First-principles data

## WOCl4 + In(CH3)3 → WO(CH3)Cl3 + In(CH3)2Cl TS (ligand exchange, gas phase), singlet pathway, elementary step 2 of 2
ωB97X-D3(BJ) results
absolute value of the imaginary frequency: 55 1/cm
sum of Hirshfeld charges on the atoms of the first reactant: -0.18 e

## the transition state of the gas-phase abstraction Mo((CH3)3CN)2Cl2 + SiH3 → Mo((CH3)3CN)2Cl + SiH3Cl, doublet path
ωB97X-D3(BJ) results
absolute value of the imaginary frequency: 126 1/cm
length of the additional Mo-Si bond between the two reactants: 2.76 Å
Mayer bond order of the additional Mo–Si bond between the two reactants: 0.45
sum of Hirshfeld charges on the atoms of the first reactant: -0.06 e
net spin population on the first reactant fragment: 0.76

## transition state for the gas-phase abstraction reaction AlF3 + GeH3 → AlF2 + GeH3F, doublet reaction channel
ωB97X-D3(BJ) results
absolute value of the imaginary frequency: 88 1/cm
length of the additional Al-Ge bond between the two reactants: 3.01 Å
Mayer bond order of the additional Al–Ge bond between the two reactants: 0.30
sum of Hirshfeld charges on the atoms of the first reactant: -0.33 e
net spin population on the first reactant fragment: 0.79

## GeCl4 + BBr3 → GeBrCl3 + BBr2Cl TS (ligand exchange, gas phase), on the singlet potential energy surface
ωB97X-D3(BJ) results
absolute value of the imaginary frequency: 72 1/cm
sum of Hirshfeld charges on the atoms of the first reactant: 0.12 e

## WH2(O)F2 + SiH4 → WH3(O)F + SiH3F TS (ligand exchange, gas phase), on the singlet potential energy surface
ωB97X-V results
absolute value of the imaginary frequency: 153 1/cm
length of the additional W-Si bond between the two reactants: 2.98 Å
Mayer bond order of the additional W–Si bond between the two reactants: 0.23
sum of Hirshfeld charges on the atoms of the first reactant: -0.08 e

## the transition state of the gas-phase protolysis GaHF2 + H2 → GaH2F + HF, singlet path
ωB97X-D3(BJ) results
absolute value of the imaginary frequency: 1082 1/cm
length of the additional Ga-H bond between the two reactants: 1.84 Å
Mayer bond order of the additional Ga–H bond between the two reactants: 0.19
sum of Hirshfeld charges on the atoms of the first reactant: -0.04 e

## gas-phase protonolysis TS for RhCl3 + H2O2 → Rh(OOH)Cl2 + HCl, on the singlet potential energy surface
ωB97X-D3(BJ) results
absolute value of the imaginary frequency: 884 1/cm
sum of Hirshfeld charges on the atoms of the first reactant: -0.18 e

## transition state of the gas-phase oxidative addition NbHCp2 + H2O → NbH2Cp2(OH), on the singlet potential energy surface
ωB97X-D3(BJ) results
absolute value of the imaginary frequency: 1312 1/cm
sum of Hirshfeld charges on the atoms of the first reactant: 0.19 e

## transition state for the gas-phase silylation reaction NbCl5 + Si2Cl6 → Nb(SiCl3)Cl4 + SiCl4, on the singlet potential energy surface
ωB97X-D3(BJ) results
absolute value of the imaginary frequency: 156 1/cm
length of the additional Nb-Cl bond between the two reactants: 2.61 Å
Mayer bond order of the additional Nb–Cl bond between the two reactants: 0.53
sum of Hirshfeld charges on the atoms of the first reactant: 0.20 e

## the transition state of the gas-phase ligand exchange Zr(N(CH3)2)4 + BH3 → ZrH(N(CH3)2)3 + BH2N(CH3)2, singlet path, step 2 of 2
ωB97X-D3(BJ) results
absolute value of the imaginary frequency: 97 1/cm
sum of Hirshfeld charges on the atoms of the first reactant: 0.25 e

## the transition state of the gas-phase silylation Ni(dmap)2 + SiH2Cl2 → Ni(SiHCl2)(dmap) + Hdmap, singlet path; Hdmap: 1-dimethylamino-2-propanol, dmap: 1-dimethylamino-2-propoxide
ωB97X-D3(BJ) results
remark: spin-contaminated
absolute value of the imaginary frequency: 43 1/cm
sum of Hirshfeld charges on the atoms of the first reactant: 0.43 e

## transition state of the gas-phase abstraction Mo(PhEt)2 + CH3 → Mo(cyclo[C(CH2CH2)CHCHCHCHCH])(PhEt) + CH4, doublet path; PhEt: ethylbenzene
ωB97X-D3(BJ) results
absolute value of the imaginary frequency: 1793 1/cm
sum of Hirshfeld charges on the atoms of the first reactant: 0.03 e
net spin population on the first reactant fragment: 0.51

## transition state of the gas-phase ligand exchange Ni(CH2CHCH2)Cp + GeH4 → NiHCp + GeH3CH2CHCH2, S = 1 pathway
ωB97X-D3(BJ) results
absolute value of the imaginary frequency: 164 1/cm
length of the additional Ni-Ge bond between the two reactants: 2.55 Å
Mayer bond order of the additional Ni–Ge bond between the two reactants: 0.34
sum of Hirshfeld charges on the atoms of the first reactant: 0.11 e
net spin population on the first reactant fragment: 1.87

## first transition state (TS1) along the pathway by which HF breaks the Ti–O bond of Ti(OH)3-OTi(OH)3 (a cluster representing TiO2) in water, 3 further explicit waters, etchant at 1 mol/L, a path on which the metal first binds the new group; at this point: Ti-F forms and H transfer
B3LYP-D4/C-PCM results
absolute value of the imaginary frequency: 98 1/cm

## the transition state of the gas-phase reaction MoCp2 + Si(OH)(OSiH3)3 → MoH(OSi(OSiH3)3)Cp2, singlet path; second reactant: a molecular model of a lone silanol; surface modeled: silica
ωB97X-D3(BJ) results
absolute value of the imaginary frequency: 1255 1/cm
sum of Hirshfeld charges on the atoms of the first reactant: 0.18 e

## transition state of the gas-phase addition Mo((CH3)3CN)2(N(CH3)2)2 + SiH4 → Mo((CH3)3CNH)((CH3)3CN)(N(CH3)2)2(SiH3), on the singlet potential energy surface
ωB97X-D3(BJ) results
absolute value of the imaginary frequency: 142 1/cm
length of the additional Mo-H bond between the two reactants: 2.31 Å
Mayer bond order of the additional Mo–H bond between the two reactants: 0.12
sum of Hirshfeld charges on the atoms of the first reactant: 0.50 e

## transition state of the gas-phase protolysis TiCpCl3 + HCl → TiCl4 + CpH, on the singlet potential energy surface
ωB97X-D3(BJ) results
absolute value of the imaginary frequency: 926 1/cm
sum of Hirshfeld charges on the atoms of the first reactant: -0.03 e

## the transition state of the gas-phase protolysis Rh(OH)2F4 + H2O → Rh(OH)3F3 + HF, quartet path
ωB97X-D3(BJ) results
absolute value of the imaginary frequency: 183 1/cm
O–O distance (additional bond between the reactants): 2.11 Å
Mayer bond index of the additional O–O bond between the reactant fragments: 0.27
sum of Hirshfeld charges on the atoms of the first reactant: -0.17 e
net spin population on the first reactant fragment: 2.24

## GaH2(C2H5) + SiH4 → GaH3 + SiH3CH2CH3 TS (ligand exchange, gas phase), on the singlet potential energy surface
ωB97X-D3(BJ) results
absolute value of the imaginary frequency: 419 1/cm
length of the additional Ga-Si bond between the two reactants: 2.60 Å
Mayer bond order of the additional Ga–Si bond between the two reactants: 0.34
sum of Hirshfeld charges on the atoms of the first reactant: 0.03 e

## the transition state of the gas-phase protolysis ReF6 + HN(CH3)2 → Re(N(CH3)2)F5 + HF, doublet path
ωB97X-D3(BJ) results
absolute value of the imaginary frequency: 372 1/cm
sum of Hirshfeld charges on the atoms of the first reactant: -0.20 e
net spin population on the first reactant fragment: 1.01

## the transition state of the gas-phase protolysis Ti(CH3O)2Br2 + CH3OH → Ti(CH3O)3Br + HBr, singlet path
ωB97X-D3(BJ) results
absolute value of the imaginary frequency: 465 1/cm
sum of Hirshfeld charges on the atoms of the first reactant: -0.09 e

## transition state of the gas-phase ligand exchange Ni(CH2CHCH2)Cp + Al(C2H5)3 → Ni(C2H5)Cp + Al(CH2CHCH2)(C2H5)2, singlet pathway, elementary step 1 of 2
ωB97X-D3(BJ) results
remark: spin-contaminated
absolute value of the imaginary frequency: 140 1/cm
length of the additional Ni-Al bond between the two reactants: 2.59 Å
Mayer bond order of the additional Ni–Al bond between the two reactants: 0.20
sum of Hirshfeld charges on the atoms of the first reactant: 0.21 e
unsigned net spin population on reactant 1's atoms: 0.06

## gas-phase protonolysis TS for W(CH3)4(NH2)2 + NH3 → W(CH3)3(NH2)3 + CH4, on the singlet potential energy surface
ωB97X-D3(BJ) results
absolute value of the imaginary frequency: 1447 1/cm
length of the additional W-H bond between the two reactants: 2.06 Å
Mayer bond order of the additional W–H bond between the two reactants: 0.14
sum of Hirshfeld charges on the atoms of the first reactant: -0.01 e

## Si(CH2CH3)(CH3)3 + Zn(C2H5)2 → Si(CH2CH3)2(CH3)2 + Zn(C2H5)(CH3) TS (ligand exchange, gas phase), on the singlet potential energy surface
ωB97X-D3(BJ) results
absolute value of the imaginary frequency: 251 1/cm
length of the additional Si-Zn bond between the two reactants: 2.47 Å
Mayer bond order of the additional Si–Zn bond between the two reactants: 0.27
sum of Hirshfeld charges on the atoms of the first reactant: -0.08 e

## transition state of the gas-phase ligand exchange Sc(Me-amd)Cp2 + Si2H6 → ScHCp2 + CH3NC(CH3)N(CH3)SiH2SiH3, singlet path, step 2 of 2; Me-amd: N,N'-dimethylacetamidinate
ωB97X-D3(BJ) results
absolute value of the imaginary frequency: 81 1/cm
length of the additional Sc-Si bond between the two reactants: 3.24 Å
Mayer bond order of the additional Sc–Si bond between the two reactants: 0.19
sum of Hirshfeld charges on the atoms of the first reactant: 0.22 e

## transition state of the gas-phase silylation Hf(N(CH3)2)3Cp + SiH4 → Hf(N(CH3)2)3(SiH3) + CpH, on the singlet potential energy surface
ωB97X-D3(BJ) results
absolute value of the imaginary frequency: 325 1/cm
length of the additional Hf-H bond between the two reactants: 2.24 Å
Mayer bond order of the additional Hf–H bond between the two reactants: 0.15
sum of Hirshfeld charges on the atoms of the first reactant: 0.25 e

## second TS of aqueous Al–O bond scission by the HF/H3O⁺ pair in AlF2(H2O)-OAl(OH)2(H2O) (a molecular model of Al2O3), 3 further explicit waters, etchant at 1 mol/L, its parts already together, a path on which the metal first binds the new group; at this point: Al-O breaks
B3LYP-D4/C-PCM results
absolute value of the imaginary frequency: 46 1/cm

## first transition state in TiO2 etching by aqueous HF with H3O⁺, modeled as Ti-O bond breaking in the Ti(OH)3-OTi(OH)3 cluster, 3 further explicit waters, etchant at 1 mol/L, its parts already together, a path on which the metal first binds the new group; at this point: Ti-F forms and H transfer
B3LYP-D4/C-PCM results
absolute value of the imaginary frequency: 235 1/cm

## gas-phase protonolysis TS for SiI2(CH3)2 + HI → SiI3CH3 + CH4, on the singlet potential energy surface
ωB97X-D3(BJ) results
absolute value of the imaginary frequency: 330 1/cm
length of the additional Si-H bond between the two reactants: 1.80 Å
Mayer bond order of the additional Si–H bond between the two reactants: 0.20
sum of Hirshfeld charges on the atoms of the first reactant: 0.29 e

## first-order saddle point along the gas-phase oxidative-addition pathway from RhH(PF3)3 + CH4 to RhH2(CH3)(PF3)3, on the singlet potential energy surface
ωB97X-D3(BJ) results
absolute value of the imaginary frequency: 886 1/cm
sum of Hirshfeld charges on the atoms of the first reactant: 0.06 e

## transition state of the gas-phase ligand exchange SiH(CH3)3 + SiH3N(CH3)2 → SiH(CH3)2(N(CH3)2) + SiH3CH3, on the singlet potential energy surface
ωB97X-D3(BJ) results
absolute value of the imaginary frequency: 266 1/cm
sum of Hirshfeld charges on the atoms of the first reactant: -0.15 e

## saddle point for acidic hydrolysis of the Ga-O bond in Ga(OH)F(H2O)-OGa(OH)2(H2O), a cluster model of Ga2O3, by H3O⁺ in water, 3 further explicit waters, etchant at 1 mol/L, hydrolysis; at this point: Ga-O breaks
B3LYP-D4/C-PCM results
absolute value of the imaginary frequency: 103 1/cm